Calculated properties

monoclinic Au3AlGa2Se6 (space group C2/m) was studied in rMS-RPBEl (remark: doubtful: the cells may differ in a second way, such as a distortion that only some of them made, so their differences needn't come from the stated change), where its E_mix (ref. AuAlSe2 and AuGaSe2, both R-3m) equals 1.264 meV atom⁻¹.